DFT results

vdW-DF-cx run on Bi2OS2 (P4/nmm, tetragonal) finished: formation energy = -0.75 eV/atom
DFT (r2SCAN) run on Sr2Ru3Ga (R-3m, rhombohedral) finished: formation energy = 0.05 eV/atom